DFT results

We ran MACE-MPA-0 (machine-learned potential) on Ag4GeHg2S8Si in Pm, #6 and found that its formation energy is -0.29 eV/atom.
When AlGeO5Y in Pbam, #55 is calculated with r2SCAN-L (remark: doubtful: it includes the strain energy of another functional's geometry), the formation energy is -2.93 eV/atom.
When Ca2Mn2P2N in C2/m is calculated with HSE06 (remark: doubtful: it includes the strain energy of another functional's geometry), the formation energy is -0.37 eV/atom.
When a 2D slab of Se4TaW in Pmma, #51 (1 ML) is calculated with rVV10, the formation energy is -0.48 eV/atom.
When Fe9AlGa2 in Immm is calculated with PBEsol, the formation energy is -0.14 eV/atom.
We ran PET-OMat-S (machine-learned potential) on GdPd2Si3 in P6/mmm and found that its formation energy is -0.61 eV/atom.
We ran r2SCAN+D3(BJ) on HfNb2Te6 in C2/m, #12 and found that its formation energy is -0.65 eV/atom.
We ran PET-OMat-S (machine-learned potential) on Ag2Au3Sn in C2, #5 and found that its formation energy is -0.08 eV/atom.
When Ga3AlN2P2 in R3m is calculated with r2SCAN+SOC (remark: doubtful: it includes the strain energy of another functional's geometry), the formation energy is -0.39 eV/atom.
When C3HfNV2Zr in P2/m, #10 is calculated with PET-OMAD-S (machine-learned potential), the formation energy is -0.97 eV/atom.
We ran PET-OMat-S (machine-learned potential) on CrIn2S2Se2 in Imma, #74 and found that its formation energy is -0.53 eV/atom.
We ran HSE06 on LiIn5S4Se4 in P-42m and found that its formation energy is -0.75 eV/atom.
When Pb3ZrTi2O9 in Pm is calculated with r2SCAN, the formation energy is -2.63 eV/atom.
When Au5CoIn4 in Cm, #8 is calculated with HSE06 (remark: doubtful: it includes the strain energy of another functional's geometry), the formation energy is -0.02 eV/atom.
We ran LAK on MgSnSr in Pnma, #62 (remark: doubtful: it includes the strain energy of another functional's geometry) and found that its formation energy is -0.53 eV/atom.
When CdMgO6Zn4 in Cmmm, #65 is calculated with MACE-MPA-0 (machine-learned potential), the formation energy is -1.57 eV/atom.
When Mn2NiPt6 in Fmmm, #69 is calculated with PBEsol (remark: not the ground state), the formation energy is -0.24 eV/atom.
When Ru2Ge3 in P-4c2 is calculated with PBEsol, the formation energy is -0.40 eV/atom.
When Ga2NiRh3 in P-3m1, #164 is calculated with MACE-MPA-0 (machine-learned potential), the formation energy is -0.50 eV/atom.
When AlMo4W in C2/m, #12 is calculated with PET-OMat-S (machine-learned potential), the formation energy is -0.08 eV/atom.
When Au2Mg3Zr in Pmc21, #26 is calculated with r2SCAN (remark: doubtful: it includes the strain energy of another functional's geometry), the formation energy is -0.48 eV/atom.
We ran rVV10 on a 2D slab of Mo2S6Se4W3 in Cm, #8 (1 ML) and found that its formation energy is -0.67 eV/atom.
When Pt4S6SeTe in Cm, #8 is calculated with r2SCAN+D3(BJ), the formation energy is -0.47 eV/atom.
When GaInTe3 in P21/c, #14 is calculated with PBEsol, the formation energy is -0.24 eV/atom.
When Ni3Ti2 in Cmcm, #63 is calculated with PBEsol, the formation energy is -0.44 eV/atom.
We ran LDA on MgNi2Zr in Amm2, #38 (remark: doubtful: it includes the strain energy of another functional's geometry) and found that its formation energy is -0.28 eV/atom.
When Hf3Ti3Ge2Si in P-62m is calculated with r2SCAN, the formation energy is -0.79 eV/atom.
When Al2Cu4Ni in R3m, #160 is calculated with r2SCAN, the formation energy is -0.08 eV/atom.
We ran MACE-MPA-0 (machine-learned potential) on BaAuIn3 in I4mm and found that its formation energy is -0.50 eV/atom.
When Sn2Ge2SeS5 in P21 is calculated with r2SCAN-L (remark: doubtful: it includes the strain energy of another functional's geometry), the formation energy is -0.43 eV/atom.
When Ca2MgAu in P4/mmm is calculated with r2SCAN, the formation energy is -0.45 eV/atom.
When AgAuLa2 in Pmn21, #31 is calculated with rMS-RPBEl (remark: doubtful: it includes the strain energy of another functional's geometry), the formation energy is -0.59 eV/atom.